Computed values

* NaNiO₂ (space group P2₁/c): HISS calculated band gap 2.67 eV
* Y₃C (space group R-3m), (11-20) slab, d_slab = 3.5 Å: r2SCAN calculated band gap 0.00 eV
* Te₂Se (space group P6₃mc): HSE06+D3(BJ) calculated band gap 0.78 eV
* WPd4Au (space group Pmmm), (110) surface, 4.5 Å film: HSE12 calculated band gap 0.00 eV
* NaAgF₂ (space group R-3m): HISS+SOC calculated band gap 4.36 eV
* MnFe₄Ni (space group Amm2), (0 1 0) slab, d_slab = 7.1 Å: HSE06 calculated band gap 0.00 eV
* Sr₂CdAs₂ (space group Cmc2₁): HSE06 calculated band gap 1.19 eV
* Co₂Pd₆Ni (space group Fmmm), (1 0 0) slab, d_slab = 3.8 Å: HSE06 calculated band gap 0.00 eV